Ni2ZrS4 (space group P2/m, monoclinic) was studied in r2SCAN+rVV10, where its energy of formation equals -1.00 eV/atom.

LaZr3N5 (space group R3) was studied in DFT (r2SCAN), where its energy of formation equals -1.60 eV/atom.

Within r2SCAN+U, BeMnO2 (space group P3121, trigonal) is found to have an energy of formation of -2.40 eV/atom.

Within r2SCAN+rVV10, Ag2Cu2O2(SeO3) (space group P-1, triclinic) is found to have an energy of formation of -0.62 eV/atom.